Calculated properties

Formula, Case, Functional, Remark, Result
amorphous SiO2 with 1.4 free OH per nm², "etch step (*O)3Si(OH) + HF(g) + H2O(g) → (*O)3SiF + H2O(g) + H2O(g) (HF replacing OH, with H2O as the proton's relay), at the Si that starts bonded to O at 1.62, O at 1.63, O at 1.65 and O at 1.66 Å, whose 1.62 Å bond breaks, 1.45 nm² cell", r2SCAN+rVV10, "one patch of a glass that a learned potential made; one site of one small amorphous model; the surface is metastable, as it has a lower form", "slab valence band maximum (VBM) including surface states, relative to vacuum, before reaction -8.00 eV; slab conduction band minimum (CBM) including surface states, relative to vacuum, before reaction -2.21 eV; E_HOMO − E_vac of the slab (after the step, any gaseous product desorbed) -8.06 eV; lowest unoccupied energy level of the slab relative to vacuum after the reaction step and removal of any gaseous product -2.28 eV"
F-terminated Si(100)-(2×1) (one F per dimer atom), "etch step F(g) → F (on the site's own Si), with the surface's Si-Si parted (the first reaction of F• near the Si-Si dimer bond of (*Si)2(*SiF)SiF; biaxially strained by -2%), 1.14 nm² cell", r2SCAN+rVV10, "its k-points omit Γ, so the gap may be too wide", "slab valence band maximum (VBM) including surface states, relative to vacuum, before reaction -6.60 eV; slab conduction band minimum (CBM) including surface states, relative to vacuum, before reaction -5.20 eV"